Q: What does LDA give for P42/nmc tetragonal ZrO2 containing 6.25% cerium on the metal sites (εxx = εyy = +2% referred to the polar phase's (001) plane, this phase's own lowest-energy orientation, one SQS realization, Zr30Ce2O64) (remark: the same calculation in r2SCAN+rVV10 missed its lab check; the tetragonal cell is distorted, and is tetragonal only on average)?
A: The energy referenced to the polar Pca21 film is -12.3 meV per formula unit.

Task: estimate the r2SCAN result for tetragonal (P42/nmc) HfO2 with La on 12.5% of the cation sites and compensating vacancies on 3.12% of the O sites (clamped to the polar phase's (001) plane at -2% biaxial strain, in its own lowest orientation, one quasi-random Hf28La4O62 cell) (remark: the same calculation in r2SCAN+rVV10 missed its lab check; the polar phase is strongly distorted; the tetragonal cell is distorted, and is tetragonal only on average).
Answer: energy referenced to the polar Pca21 film -18.6 meV per formula unit